Simulation summary

| compound | system | theory | remark | H − H(separated reactants) at 298 K [kJ mol⁻¹] |
|---|---|---|---|---|
| reactant-side complex along the gas-phase abstraction path from NbF5 + SiCl3 to NbF4 + SiCl3F | spin doublet | ωB97M-V//ωB97X-D3(BJ) | not checked against measurements | -20.0 |
| C6H5NH2···Si(OCH3)(OSiH3)3 reactant complex on the gas-phase pathway to Si(OH)(OSiH3)3 + C6H5NHCH3 | singlet; second reactant: a molecular model of a methoxy group; surface modeled: silica | r2SCAN-D4//ωB97X-D3(BJ) | not checked against measurements | -28.6 |
| product complex of the gas-phase silylation Ti(N(CH3)2)4 + SiH4 → Ti(N(CH3)2)3(SiH3) + HN(CH3)2 | calculated as a singlet | r2SCAN-D4//ωB97X-D3(BJ) | not checked against measurements | 45.1 |
| reactant-side complex along the gas-phase abstraction path from In(CH3)3 + OH to In(CH2)(CH3)2 + H2O | spin doublet | r2SCAN-D4//ωB97X-D3(BJ) | not checked against measurements | -161.4 |
| intermediate of the gas-phase ligand exchange CoCp(CO)2 + AlH3 → CoH(CO)2 + AlH2Cp | singlet state, old and new bonds both present | r2SCAN-D4//ωB97X-D3(BJ) | not checked against measurements | 1.5 |
| reactant complex of the gas-phase oxidative addition Ru(cymene) + HCl → RuH(cymene)Cl | triplet; cymene: p-cymene | PW6B95-D3(BJ)//ωB97X-D3(BJ) (ωB97X-V for some structures) | not checked against measurements | -44.6 |
| intermediate formed when HfF4 undergoes gas-phase ligand exchange with TiCl4 to yield HfClF3 and TiCl3F | singlet state, old and new bonds both present | r2SCAN-D4//ωB97X-D3(BJ) | not checked against measurements | -43.6 |
| product complex of the gas-phase ligand exchange Rh(acac)(cod) + AlH3 → RhH(cod) + AlH2(acac) | singlet; acac: acetylacetonate, cod: 1,5-cyclooctadiene | PBE0-D3(BJ)//ωB97X-D3(BJ) | not checked against measurements | -275.5 |
| reactant complex of the gas-phase oxidative addition RhCp + CH3OH → RhH(CH3O)Cp | triplet state | PBE0-D3(BJ)//ωB97X-D3(BJ) | not checked against measurements | -63.3 |
| reactant adduct in the vapor-phase protolysis step Ga(C2H5)3 + N2H4 → Ga(NH2NH)(C2H5)2 + C2H6 | calculated as a singlet | PW6B95-D3(BJ)//ωB97X-D3(BJ) | not checked against measurements | -74.1 |
| reactant complex of the gas-phase ligand exchange Rh(C2H4)2Cp + Al(CH3)3 → Rh(C2H4)2(CH3) + Al(CH3)2Cp | calculated as a singlet | PBE0-D3(BJ)//ωB97X-D3(BJ) | not checked against measurements | -40.5 |
| intermediate of the gas-phase ligand exchange RhCp(CO)2 + AlH3 → RhH(CO)2 + AlH2Cp | singlet, both breaking and forming bonds present, off the reaction path | PBE0-D3(BJ)//ωB97X-D3(BJ) | not checked against measurements | -63.3 |
| post-reactive complex for MoO2Br2 + Zn(C2H5)2 → MoO2(C2H5)Br + Zn(C2H5)Br (ligand exchange, gas phase) | calculated as a singlet | PBE0-D3(BJ)//ωB97X-D3(BJ) | not checked against measurements | -103.2 |
| product complex of the gas-phase silylation Ir(Me-amd)(CO)2 + SiH4 → Ir(SiH3)(CO)2 + HMe-amd | singlet; HMe-amd: N,N'-dimethylacetamidine, Me-amd: N,N'-dimethylacetamidinate | PW6B95-D3(BJ)//ωB97X-D3(BJ) | not checked against measurements | -58.2 |
| product complex (PC) for ZrF4 + HI → ZrF3I + HF (protolysis, gas phase) | calculated as a singlet | PW6B95-D3(BJ)//ωB97X-D3(BJ) | not checked against measurements | 2.1 |
| reactant-side complex (gas-phase silylation, MoI4 + SiH4 → Mo(SiH3)I3 + HI) | triplet state | PW6B95-D3(BJ)//ωB97X-D3(BJ) | not checked against measurements | -8.9 |
| product complex of the gas-phase reaction HfCp2Cl2 + Si(OH)2(OSiH3)2 → Hf(OSi(OH)(OSiH3)2)CpCl2 + CpH | singlet; second reactant: a molecular model of a geminal silanol; surface modeled: silica | ωB97M-V//ωB97X-D3(BJ) | not checked against measurements | -57.0 |
| the reactant complex of the gas-phase reaction HfI4 + Si(NH2)4 → Hf(NH2)I3 + SiI(NH2)3 | singlet; second reactant: a molecular model of an amino group; surface modeled: silicon nitride | PBE0-D3(BJ)//ωB97X-D3(BJ) | not checked against measurements | -162.6 |
| reactant complex of the gas-phase ligand exchange Pt(acac)2 + AlCl3 → Pt(acac)Cl + Al(acac)Cl2 | singlet; acac: acetylacetonate | r2SCAN-D4//ωB97X-D3(BJ) | not checked against measurements | -116.8 |
| reactant complex of the gas-phase oxidative addition CoCp(CO) + CH3OH → CoH(CH3O)Cp(CO) | triplet state | ωB97M-V//ωB97X-D3(BJ) | not checked against measurements | -39.1 |
| product complex of the gas-phase protolysis Ni(CH2CHCH2)Cp + CH3OH → Ni(CH3O)Cp + CH3CHCH2 | calculated as a singlet | r2SCAN-D4//ωB97X-D3(BJ) | not checked against measurements | -14.5 |
| post-reactive complex for Ga(CH3)3 + SiH2Cl2 → Ga(CH3)2Cl + SiH2ClCH3 (ligand exchange, gas phase) | calculated as a singlet | PBE0-D3(BJ)//ωB97X-D3(BJ) | not checked against measurements | -96.9 |
| product complex of the gas-phase protolysis Ir(acac)3 + HCl → Ir(acac)2Cl + Hacac | singlet; Hacac: acetylacetone (enol), acac: acetylacetonate | r2SCAN-D4//ωB97X-D3(BJ) | not checked against measurements | -28.6 |
| the reactant complex of the gas-phase silylation GaF3 + SiH4 → Ga(SiH3)F2 + HF | singlet | ωB97M-V//ωB97X-D3(BJ) | not checked against measurements | -30.0 |